Calculated properties

When RbK2ScCl6 (R-3, No. 148) (under uniaxial strain of +1% in the [11-20] direction) is calculated with r²SCAN+D3(BJ), the calculated band gap is 4.66 eV.